{"compound": "AsGaIr2Ta2", "space_group": "I-42d", "method": "r²SCAN with the gap of HSE06, with independent particles", "highest principal refractive index at 1550 nm": 4.06}
{"compound": "AsGa2Ir3Li3ScTa2", "space_group": "Imm2", "method": "r²SCAN with the gap of HSE06, with independent particles", "highest principal refractive index at 1550 nm": 4.07}
{"compound": "AgCuSb2Se4", "space_group": "P2_1/m", "method": "r²SCAN with the gap of HSE06, with independent particles", "highest principal refractive index at 1550 nm": 3.82}
{"compound": "1T-S2Sn", "method": "r²SCAN with the gap of HSE06, with independent particles", "highest principal refractive index at 1550 nm": 2.74}
{"compound": "AgCuSiTe4Zn", "space_group": "Pc", "system": "gap: HSE06, wavelength: 1550, height: 310", "method": "r²SCAN with the gap of HSE06, with independent particles", "highest principal refractive index at 1550 nm": 3.01}
{"compound": "RuB4", "space_group": "P42/nmc", "method": "r²SCAN with the gap of HSE06, with independent particles", "highest principal refractive index at 1550 nm": 3.64}
{"compound": "As2CuGaGeP2Si", "space_group": "P1", "method": "r²SCAN with the gap of HSE06, with independent particles", "highest principal refractive index at 1550 nm": 3.62}
{"compound": "AgAlGe2P4", "space_group": "I-42m", "method": "r²SCAN with the gap of HSE06, with independent particles", "highest principal refractive index at 1550 nm": 3.62}
{"compound": "AgGaS3Zn", "space_group": "Cm", "method": "r²SCAN with the gap of HSE06, with independent particles", "highest principal refractive index at 1550 nm": 2.44}
{"compound": "Ag2GeHgS3Se", "space_group": "Cm", "method": "r²SCAN with the gap of HSE06, with independent particles", "highest principal refractive index at 1550 nm": 2.87}
{"compound": "1T-HfS2", "space_group": "P-3m1", "method": "r²SCAN with the gap of HSE06, with independent particles", "highest principal refractive index at 1550 nm": 2.98}
{"compound": "B4SSe11W4", "space_group": "P-3m1", "method": "r²SCAN+rVV10 with the gap of HSE06, with independent particles", "highest principal refractive index at 1550 nm": 3.40}
{"compound": "AgAl2P5", "space_group": "I-42m", "method": "r²SCAN with the gap of HSE06, with independent particles", "highest principal refractive index at 1550 nm": 3.23}
{"compound": "AsCuS2", "space_group": "Pnma", "method": "r²SCAN+rVV10 with the gap of HSE06, with independent particles", "highest principal refractive index at 1550 nm": 3.64}
{"compound": "GaLiPtTi", "space_group": "F-43m", "method": "r²SCAN with the gap of HSE06, with independent particles", "highest principal refractive index at 1550 nm": 4.20}
{"compound": "NSTa", "space_group": "R-3m", "method": "r²SCAN with the gap of HSE06, with independent particles", "highest principal refractive index at 1550 nm": 3.24}
{"compound": "Cd2GeSeTe2", "space_group": "R3m", "method": "r²SCAN+rVV10 with the gap of HSE06, with independent particles", "highest principal refractive index at 1550 nm": 3.51}
{"compound": "GaSeSi", "space_group": "R-3m", "method": "r²SCAN+rVV10 with the gap of HSE06, with independent particles", "highest principal refractive index at 1550 nm": 2.94}